First-principles data

Compound	Space group	Case	Theory	Result
SnNi2Lu	#225	lattice parameters set to LiNi2Sn values	WC	DOS within ~0.2 eV of E_F 0.568 states/eV per atom; average electron speed at the Fermi level 3.884 10⁵ m/s; largest local magnetic moment (spin contribution) 0.000 μ_B
LaI2	#225	-	PBEsol	DOS within ~0.2 eV of E_F 1.810 states/eV per atom; average electron speed at the Fermi level 1.567 10⁵ m/s; orientationally averaged unscreened plasma frequency 2.290 eV; product of resistivity and electron mean free path, averaged over directions 14.72 10⁻¹⁶ Ω m²
Ge2SiC	#115	uniaxially strained by -3% along [001], zero transverse strain	PBEsol	DOS within ~0.2 eV of E_F 0.060 states/eV per atom; energy relative to the unstrained structure 9.631 meV/atom; longitudinal stress in uniaxial tension (+) or compression (−) -6.395 GPa
rock-salt HfC	Fm-3m	-	WC	DOS within ~0.2 eV of E_F 0.135 states/eV per atom